DFT results

reaction CCHCHCHC(C)CHC* + O* → CCHC(C)CHCHCC* + OH* on the Ru(0001) surface by rev-vdW-DF2 → C–H distance in the transition state, breaking bond 1.48 Å, dTS(H-O), forming bond 1.19 Å, ν‡ (magnitude of the imaginary frequency, fixed slab) 1447 cm-1, net Bader charge of the adsorbate at the transition state -2.12 e, ZPE(TS) − ZPE(reactant state) -0.19 eV